crystal  symmetry  system  method  remark  me* [m_e]
ordered Cs0.5Rb0.5H  P4/mmm, no. 123  -  GGA-PBE  -  0.41
ordered ZnS0.5Se0.5  R3m, no. 160  at 1 GPa  PBE+D3  -  0.14
monoclinic hafnium oxide  -  -  GLLB-SC  -  1.42
Suzuki phase MgLi6F8  -  -  GLLB-SC  -  0.79
FeCdBaH6  F-43m, no. 216  -  GGA-PBE  doubtful  1.40
ordered Sc0.25Ga0.5Al0.25N  Pm, no. 6  -  GGA-PBEsol  -  0.27
Mg3TeO6  R-3  -  GGA-PBEsol  -  0.41
ordered Mg0.4Zn0.6O  R3m, no. 160  -  GGA-PBE  -  0.22
Mo4S7Se  P3m1  -1.5% biaxial strain in the (0001) plane, other dimensions held  optB88-vdW  -  0.58
BiBaLi  P-62m, no. 189  -  r2SCAN+D3(BJ)  -  0.22
InSc2YN4  Pmm2, no. 25  +2% biaxial strain in the (001) plane  r²SCAN  -  0.32
scandium niobate  P21, no. 4  on the lattice of YNbO4  GGA-PBEsol  -  2.09
ordered Hg0.5Zn0.5S  P3m1, no. 156  -  mBJ  -  0.20
ZrNBr  Pmmn  +1.6% biaxial strain in the (001) plane, other dimensions held  r2SCAN+D3(BJ)  doubtful  0.47
ordered Cd0.75Zn0.25Te  Cm, no. 8  -1.5% biaxial strain in the (001) plane  LDA  -  0.07
ordered Ga0.75Al0.25P  Pmm2, no. 25  -  PBE+D3(BJ)  -  0.32
wurtzite aluminum phosphide  -  -3.6% biaxial strain in the (11-20) plane  r²SCAN  -  0.33
bismuth selenochloride  Pnma, no. 62  -  GGA-PBE  -  0.33
bismuth disulfide  C2/m, no. 12  -0.8% uniaxial strain along [100]  GGA-PBE  -  0.35
ZnSnO2  P4mm, no. 99  -  rev-vdW-DF2  doubtful  0.32
In2SiGeO7  Cm, no. 8  +1.6% uniaxial strain along [001]  GGA-PBEsol  -  0.29
YLuAl2O6  P21/c  -  r²SCAN  -  0.42
ordered Ge2.5Sn0.5N4  Pm, no. 6  -  r²SCAN  -  0.23
titanium orthosilicate  P2, no. 3  -0.5% biaxial strain in the (001) plane  r²SCAN  doubtful  5.84